Simulation summary

compound & symmetry & case & theory & near-Fermi-level density of states (DOS, window half-width ≈ 0.2 eV) [states/eV per atom] \\
\hline
Hf$_2$ZrNbS$_8$ & Pm & two-dimensional crystal, layer count 1 & rVV10 & 0.373 \\